{"formula": "α-cristobalite SiO2(101) with 4.9 single silanols per nm²", "case": "band of the Si-O stretch of O bonded to Mo and Si (mixed with the Mo-O stretch of O bonded to Mo and Si; one mode per cell) at the reacting site before the step O-MoOCl3* + H2S → O-MoOCl2(SH)* + HCl (earlier: MoOCl4 binds at O-H and loses Cl as HCl), 1.6 nm² cell", "xc": "r²SCAN+rVV10", "remark": "such values missed their lab check in r2SCAN+rVV10", "harmonic frequency [cm⁻¹]": 966, "ν̃_harm with H replaced by ²H [cm⁻¹]": 964}